cubic ScCoNiIn (No. 216) by DFT (r2SCAN) -> absorption cross section per unit volume of a small sphere in water from 400 to 700 nm 18 μm²/μm³, absorption cross section per unit volume of a small sphere in water from 700 to 1350 nm 5.7 μm²/μm³